According to one-shot HSE06 on r²SCAN+rVV10 orbitals and geometries, a slab model of the monoclinic Hf$_{0.5}$Zr$_{0.5}$O$_{2}$ (111) surface (P21/c, free-standing, 5 cation layers) (alternating Hf and Zr planes, in-plane lattice parameters relaxed, as-cut areas used, clean surfaces) (remark: not checked against measurements; the k-mesh can miss a band edge) has an average bulk-based EA of the two surfaces of 2.54 eV. According to one-shot HSE06 on r²SCAN+rVV10 orbitals and geometries, a free-standing (101) slab of tetragonal (P42/nmc) ZrO$_{2}$ with 5 cation layers (3.6 × 3.6 × 5.2 Å cell setting, +3% equibiaxial strain, adsorbate-free) (remark: not checked against measurements; it may have no barrier to the lower form; only metastable; the k-mesh can miss a band edge) has an average bulk-based EA of the two surfaces of 2.35 eV.